LAK run on L12 Mn3Ge [Pm-3m], +1.6% biaxial strain in the (111) plane, other dimensions held finished: magnetic moment = 2.58 μB/atom; vs expt.: unstrained Mn3Ge (D0_22, I4/mmm): saturation moment per atom 0.23 μB (298 K, composition Mn3.4Ge)
TASK run on AlCo2 [Fd-3m, No. 227] finished: magnetic moment = 1.14 μB/atom
r²SCAN run on FePt2Zn [P4/mmm, No. 123] finished: magnetic moment = 0.96 μB/atom
revTPSS run on Cs2IrCl4IBr [I4mm] (remark: doubtful: the smearing may have much effect on the result) finished: magnetic moment = 0.12 μB/atom
PBEsol run on UFe2Si2 [I4/mmm, No. 139], +2.25% (001) biaxial strain, out-of-plane dimension fixed finished: magnetic moment = 0.15 μB/atom
r²SCAN run on Hf3VNi4 [P4/mmm, No. 123] finished: magnetic moment = 0.30 μB/atom
SCAN+rVV10 run on Co3Pt2Al3 [R-3m, No. 166] finished: magnetic moment = 0.70 μB/atom
HSE06 run on Fe3B [I-42m] finished: magnetic moment = 1.93 μB/atom
LDA run on WVSSe2Te [P3m1, No. 156] finished: magnetic moment = 0.09 μB/atom
PBEsol run on USb2 [Pnma, No. 62] finished: magnetic moment = 0.70 μB/atom
r²SCAN run on U2TlSe6 [Immm, No. 71], +3.6% (001) biaxial strain, out-of-plane dimension fixed (remark: doubtful: this method may have relaxed the cell to another structure than the given one) finished: magnetic moment = 0.55 μB/atom
WC run on BaLaFeNbO6 [I-4, No. 82] finished: magnetic moment = 0.40 μB/atom
BEEF-vdW run on Ru2Co2Ni3 [Cmmm, No. 65] finished: magnetic moment = 0.75 μB/atom
r²SCAN run on Mn6NiBi2 [P-62m, No. 189] (remark: not the ground state; doubtful: it relaxed to a cell whose proportions differ from the given one's by over 8%) finished: magnetic moment = 2.79 μB/atom
r²SCAN run on TmBi2O4Cl [P4/mmm, No. 123] finished: magnetic moment = 0.25 μB/atom
HSE06 run on CaMn2O5 [Pmmn, No. 59], at the lattice parameters of CaV2O5 finished: magnetic moment = 0.75 μB/atom
HSE06 run on Zr6FeGa5 [Immm, No. 71] finished: magnetic moment = 0.20 μB/atom
HSE06 run on La2NiAlO6 [R-3, No. 148], FM state finished: magnetic moment = 0.10 μB/atom
r²SCAN run on Co2RhNi2Al5 [P4mm, No. 99] (remark: doubtful) finished: magnetic moment = 0.16 μB/atom
LDA run on LaFeO3 [R-3c, No. 167], AFM ↑↑↓↓ finished: magnetic moment = 0.00 μB/atom; vs expt.: LaFeO3 (orthorhombic perovskite, Pnma): saturation moment per atom 0.0088 μB (single crystal, in a saturating field, weak ferromagnetic moment of canted antiferromagnet, bulk)
HSE06 run on GdAlH6 [R-3m], on the lattice of PrAlH6 finished: magnetic moment = 0.88 μB/atom
LDA+U run on CoSi4O10 [P4/ncc] finished: magnetic moment = 0.20 μB/atom
BLYP run on Cu2CrGaO4 [P-3m1], spins parallel finished: magnetic moment = 0.38 μB/atom
rSCAN run on V3As2 [P4/m, No. 83] (remark: doubtful) finished: magnetic moment = 0.53 μB/atom
r²SCAN run on MnNi2InN [P4/mmm, No. 123] finished: magnetic moment = 0.63 μB/atom
AM05 run on FeCoB2 [Pmc2_1, No. 26] finished: magnetic moment = 0.25 μB/atom
HSEsol run on Cs2MoI3Br3 [P-3m1, No. 164], -2% (0001) biaxial strain finished: magnetic moment = 0.22 μB/atom
TASK run on Ru3Co3Ni2 [Immm] finished: magnetic moment = 1.14 μB/atom
PBEsol run on Sc2MnCuGa4 [Amm2, No. 38] finished: magnetic moment = 0.30 μB/atom
LDA (VWN) run on HfZrIr2Co2Pb2 [P-4m2] finished: magnetic moment = 0.21 μB/atom
PBEsol run on RhFeBi2O8 [Cmmm] finished: magnetic moment = 0.14 μB/atom
HSEsol run on Gd2CuPtAl8Ge4 [C2/m] finished: magnetic moment = 0.89 μB/atom